Simulation summary

crystal; space group; system; theory; result; experiment
Mg2GeO4; Cmc2_1; -; DFT-HSE06; "lattice constant a 2.854 angstrom; b lattice parameter 9.587 angstrom; lattice parameter c 9.565 angstrom; calculated density 4.701 g/cm³; average nearest-neighbor distance 1.921 angstrom; mean Ge–neighbor distance (6 nearest neighbors) 1.914 angstrom"; Mg2GeO4 (olivine, Pnma): density 4.029 g/cm³ (single crystal, 298 K)
CsRb3Sr4Sb4; I4mm; -; DFT-HSE06; CBM effective mass 0.23 mₑ; -
Ti3CN2(001) surface; Cmcm; t_film = 8.5 Å; DFT-HSE06; vacuum work function 2.97 eV; -
Nb2AuC; R3m; -; PET-OMat-S (machine-learned potential); lowest optical-branch frequency at the BZ center (negative for an imaginary mode) 83.74 1/cm; -